First-principles data

At the r²SCAN level, Rh_Sn in stannite copper cadmium tin selenide (1/4 substitution) shows a substitution energy E_sub of 1.43 eV. According to PBEsol, neutral Mg_Sc (14-fold site) in Au2MgSc3 in P4/mmm (54 atoms per supercell) has an average nearest-neighbor outward relaxation at the defect site of 0.024 Å and a maximum host-atom displacement of 0.099 Å. At the PET-MAD-S 1.6 (machine-learned potential) level, As_Pd in MnP-type palladium monosilicide in Pnma (1/16 substitution) shows a substitution energy E_sub of 2.89 eV. At the GAM level, AlF5V in Immm shows a maximum atom-resolved spin moment of 2.736 μB. At the PET-OMat-S (machine-learned potential) level, P_C (next to 3 Ta and 3 W) in C4Mo2TaW in P3m1 (1/16 substitution) shows a substitution energy E_sub of 0.92 eV. According to MACE-MPA-0 (machine-learned potential), Ga2MgS2Te2 in P1 has a formation energy of -0.68 eV per atom. At the r²SCAN level, CaIrO4 in C2/c shows a formation energy of -1.56 eV per atom. At the PET-OMAD-S (machine-learned potential) level, In_Au in face-centered cubic gold (1/27 substitution) shows a substitution energy E_sub of -0.55 eV.